Simulation summary

hexagonal AuCuSn$_2$ [P$\bar{6}$m2], -2% uniaxial strain along [1-100]
functional: DFT (PBEsol)
density of states within about 0.2 eV of the Fermi level: 0.346 states/eV per atom
energy relative to the unstrained cell: 2.254 meV/atom
uniaxial stress, positive in tension: -1.562 GPa

monoclinic RuNi$_3$Ge$_4$ [Pm], +3.6% uniaxial strain along [001]
functional: DFT-LDA
density of states within about 0.2 eV of the Fermi level: 0.291 states/eV per atom